Simulation summary

Calculations on Ca₂CsLu₉Na₄O₁₈ in C2/m with r²SCAN yield a net magnetic moment of 0.00 μB/atom.
With r²SCAN, we obtain for B10O9N4 in Amm2 a net magnetic moment of 0.00 μB/atom.
Calculations on Ca₄Ga in Pbcm with r²SCAN (remark: the magnetic order is undecided) yield a net magnetic moment of 0.16 μB/atom.
Calculations on BeO₆V₂ in I4₁/acd with r²SCAN yield a net magnetic moment of 0.00 μB/atom.
Calculations on Hf₂NO₂ in Immm with r2SCAN+D4 yield a net magnetic moment of 0.00 μB/atom.
Calculations on Al₉Mg₂Nb₄Sc₃Zr₂ in R3m with r²SCAN yield a net magnetic moment of 0.05 μB/atom.
With rev-vdW-DF2, we obtain for Bi₃Ga₄S₄ in P312 a net magnetic moment of 0.00 μB/atom.
Calculations on RhSm₄Sn₄ in C2/m with r²SCAN (remark: 4f moments left out) yield a net magnetic moment of 0.00 μB/atom.
With r2SCAN+rVV10, we obtain for Bi₂O₈ScY in C2/c a net magnetic moment of 0.00 μB/atom.
With r²SCAN, we obtain for Ca₃MnN₃ in R3̄ a net magnetic moment of 0.43 μB/atom.
Calculations on AsGeHgMgP₃Si in P1 with r²SCAN yield a net magnetic moment of 0.00 μB/atom.
With r²SCAN, we obtain for Ag₂NiO₄Zn in C2/c a net magnetic moment of 0.00 μB/atom.
With r²SCAN, we obtain for Ca₂O₆Sr in C2/c a net magnetic moment of 0.00 μB/atom.
With r²SCAN, we obtain for Au₂ErTm in Fm3̄m (remark: 4f moments left out) a net magnetic moment of 0.00 μB/atom.
Calculations on InLaPd in P6̄2m with r²SCAN yield a net magnetic moment of 0.00 μB/atom.
Calculations on Hg₃La₂Na₂ in I4/mmm with r2SCAN+rVV10 (remark: the magnetic order is undecided) yield a net magnetic moment of 0.06 μB/atom.
With r2SCANh, we obtain for AgO₂₄Zn₂₃ in C2/m (remark: the magnetic order is undecided) a net magnetic moment of 0.02 μB/atom.
With r²SCAN, we obtain for Co₂Cs₃KN₇W₂ in Cmcm (remark: the magnetic order is undecided) a net magnetic moment of 0.00 μB/atom.
Calculations on Cu₂GeNbSiZr in I4mm with r²SCAN yield a net magnetic moment of 0.00 μB/atom.
Calculations on Hg₂K₂Na₂S₈TlV in P222 with r2SCAN+rVV10 yield a net magnetic moment of 0.00 μB/atom.
Calculations on AcRu2Ge2 in I4/mmm with GGA-PBEsol yield a net magnetic moment of 0.00 μB/atom.
With r²SCAN, we obtain for Ag₁₆Cu₇O₃₂P₈Rh in P1 (remark: the magnetic order is undecided) a net magnetic moment of 0.03 μB/atom.
With r2SCAN+rVV10, we obtain for VS2 in R3 (remark: the magnetic order is undecided) a net magnetic moment of 0.07 μB/atom.
Calculations on Cs₂Rh₃RuSb₄ in C222 with GGA-PBEsol yield a net magnetic moment of 0.00 μB/atom.